DFT results

Task: estimate the r2SCAN-D4//PBE0-D3(BJ) result for the gas-phase reaction SnH3Et → SnH4 + C2H4 (remark: not checked against measurements).
Answer: reaction enthalpy at 298 K 108.3 kJ/mol

Q: What does ωB97M-V//ωB97X-D3(BJ) give for the gas-phase oxidative addition of H2O to Ir(acac) giving IrH(acac)(OH) (acac: acetylacetonate) (remark: this method missed its lab check on transition metals' reaction enthalpies)?
A: The enthalpy of reaction at 298 K is -177.9 kJ/mol, the ΔrG(100 °C, 1 bar) is -124.4 kJ/mol, the ΔrG(200 °C, 1 bar) is -109.6 kJ/mol, the ΔrG(300 °C, 1 bar) is -95.0 kJ/mol and the ΔrG(400 °C, 1 bar) is -80.6 kJ/mol.

Task: estimate the optB88-vdW//PBE0-D3(BJ) result for the gas-phase reaction Al(N(CH3)2)F2 → Al(CH3N)F2 + CH3 (remark: not checked against measurements).
Answer: reaction enthalpy at 298 K 359.3 kJ/mol

Task: estimate the CCSD(T)//PBE0-D3(BJ) result for the gas-phase reaction Sc(MeCp)3 + NH3 → Sc(MeCp)2(NH2) + MeCpH (remark: not checked against measurements).
Answer: reaction enthalpy at 298 K 14.3 kJ/mol

Task: estimate the RPBE//PBE0-D3(BJ) result for the gas-phase reaction CH3C(CH2)NCH2 → CH3CCH2 + CH2N (remark: not checked against measurements).
Answer: reaction enthalpy at 298 K 309.4 kJ/mol

Q: What does PW6B95-D3(BJ)//ωB97X-D3(BJ) give for the gas-phase silylation TiCpCl3 + SiH4 → Ti(SiH3)CpCl2 + HCl (remark: not checked against measurements)?
A: The enthalpy of reaction at 298 K is 133.6 kJ/mol.

Q: What does PBE0-D3(BJ)//ωB97X-D3(BJ) give for the gas-phase oxidative addition Ir(Me-amd)(CO)2 + SiH4 → IrH(Me-amd)(SiH3)(CO)2 (Me-amd: N,N'-dimethylacetamidinate) (remark: the same calculation in ωB97M-V missed its lab check on transition metals' reaction enthalpies)?
A: The enthalpy of reaction at 298 K is -57.7 kJ/mol.

Task: estimate the PBE0-D3(BJ)//ωB97X-D3(BJ) result for the gas-phase oxidative addition RhCl(PF3)2 + SiH2Cl2 → RhH(SiHCl2)Cl(PF3)2 (remark: the same calculation in ωB97M-V missed its lab check on transition metals' reaction enthalpies).
Answer: enthalpy of reaction at 298 K -102.5 kJ/mol

Q: What does ωB97M-V//ωB97X-D3(BJ) give for the gas-phase formation of CrO2(C2H5)Cl and Zn(C2H5)Cl from CrO2Cl2 and Zn(C2H5)2 via ligand exchange (remark: not checked against measurements; a species has a lower, rearranged form)?
A: The enthalpy of reaction at 298 K is -109.3 kJ/mol, the ΔrG(100 °C, 1 bar) is -111.0 kJ/mol, the ΔrG(200 °C, 1 bar) is -111.6 kJ/mol, the ΔrG(300 °C, 1 bar) is -112.3 kJ/mol and the ΔrG(400 °C, 1 bar) is -113.0 kJ/mol.

Task: estimate the RPBE//PBE0-D3(BJ) result for the gas-phase reaction Al(CH3O)(CH3)2 → Al(CH3)2 + CH3O (remark: not checked against measurements).
Answer: reaction enthalpy at 298 K 423.7 kJ/mol

Task: estimate the RPBE//PBE0-D3(BJ) result for the gas-phase reaction Ta((CH3)3CN)(N(CH3)2)3 → Ta((CH3)3CN)(N(CH3)2)2 + N(CH3)2 (remark: not checked against measurements).
Answer: reaction enthalpy at 298 K 310.0 kJ/mol

Task: estimate the ωB97M-V//ωB97X-D3(BJ) result for the gas-phase reaction of RhCl(CO) with Si2H6 giving the oxidative-addition product Rh(SiH3)2Cl(CO) (remark: this method missed its lab check on transition metals' reaction enthalpies).
Answer: enthalpy of reaction at 298 K -224.5 kJ/mol, ΔrG(100 °C, 1 bar) -167.0 kJ/mol, ΔrG(200 °C, 1 bar) -151.3 kJ/mol, ΔrG(300 °C, 1 bar) -135.8 kJ/mol and ΔrG(400 °C, 1 bar) -120.3 kJ/mol